Simulation summary

With LDA, we obtain for a (100) film of Rh2Ge (about 11 Å thick, with Au for the outermost Rh) a DOS within ~0.2 eV of E<sub>F</sub> of 0.738 states/eV per atom.

With r²SCAN, we obtain for the (11-20) surface of Co4NiCu2 (R-3m) (3.7 Å film) a DOS within ~0.2 eV of E<sub>F</sub> of 0.715 states/eV per atom, a spin polarization P close to the Fermi level of -60.54 % and a largest single-site spin moment (m<sub>max</sub>) of 2.035 μB.

Calculations on a (101)-oriented tetragonal CoPt<sub>5</sub> surface (No. 123) (10.6-Å-thick slab) with SOGGA yield a DOS within ~0.2 eV of E<sub>F</sub> of 1.368 states/eV per atom, a spin polarization P close to the Fermi level of -11.44 % and a largest single-site spin moment (m<sub>max</sub>) of 2.064 μB.

Calculations on tetragonal LaRhPdP<sub>2</sub> (No. 129) with LDA yield a DOS within ~0.2 eV of E<sub>F</sub> of 0.370 states/eV per atom.

Calculations on rhombohedral SrNiSi<sub>2</sub> (No. 160) with mBEEF yield a DOS within ~0.2 eV of E<sub>F</sub> of 0.276 states/eV per atom and a mean Fermi velocity ⟨v<sub>F</sub>⟩ of 5.245 10⁵ m/s.

With HSEsol, we obtain for a (100)-oriented tetragonal TaFe<sub>2</sub>Pt surface (No. 119) (3.7-Å-thick slab) a DOS within ~0.2 eV of E<sub>F</sub> of 0.513 states/eV per atom, a spin polarization P close to the Fermi level of -36.80 % and a largest single-site spin moment (m<sub>max</sub>) of 3.242 μB.

With WC, we obtain for a (110)-oriented tetragonal CoPtCu surface (No. 99) (7.6-Å-thick slab) a DOS within ~0.2 eV of E<sub>F</sub> of 0.827 states/eV per atom, a spin polarization P close to the Fermi level of -54.81 % and a largest single-site spin moment (m<sub>max</sub>) of 1.959 μB.

With mBEEF, we obtain for tetragonal Ti<sub>4</sub>MnRh<sub>3</sub> (No. 123) a DOS within ~0.2 eV of E<sub>F</sub> of 0.856 states/eV per atom.

With HSE06, we obtain for an isolated sheet of monoclinic NbCrS<sub>5</sub> (No. 11) (layer number N = 1) a DOS within ~0.2 eV of E<sub>F</sub> of 0.210 states/eV per atom, a spin polarization P close to the Fermi level of 43.90 % and a largest single-site spin moment (m<sub>max</sub>) of 2.838 μB.

With r²SCAN, we obtain for a (010)-oriented monoclinic CaNi<sub>2</sub>In<sub>2</sub> surface (No. 12) (7.9-Å-thick slab) a DOS within ~0.2 eV of E<sub>F</sub> of 0.660 states/eV per atom.

Calculations on a (110)-oriented tetragonal Cu<sub>8</sub>Sn surface (No. 139) (11.0-Å-thick slab) with LDA yield a DOS within ~0.2 eV of E<sub>F</sub> of 0.327 states/eV per atom.

With LDA, we obtain for trigonal Ru<sub>3</sub>RhPt<sub>2</sub> (No. 156) a DOS within ~0.2 eV of E<sub>F</sub> of 1.107 states/eV per atom.

With HSE06, we obtain for a (10-10)-oriented rhombohedral Sc<sub>2</sub>SiSe surface (No. 166) (10.9-Å-thick slab) a DOS within ~0.2 eV of E<sub>F</sub> of 0.360 states/eV per atom.

With WC, we obtain for a (10-11)-oriented rhombohedral La<sub>2</sub>CuAl<sub>6</sub>Si<sub>4</sub> surface (No. 166) (10.8-Å-thick slab) a DOS within ~0.2 eV of E<sub>F</sub> of 0.346 states/eV per atom.

Calculations on a (100)-oriented tetragonal LaYSbO<sub>2</sub> surface (No. 107) (5.9-Å-thick slab) with HSE06 yield a DOS within ~0.2 eV of E<sub>F</sub> of 0.204 states/eV per atom.

Calculations on a (001)-oriented monoclinic Ta<sub>2</sub>Mo<sub>2</sub>C<sub>3</sub> surface (No. 12) (5.2-Å-thick slab) with r²SCAN yield a DOS within ~0.2 eV of E<sub>F</sub> of 0.492 states/eV per atom.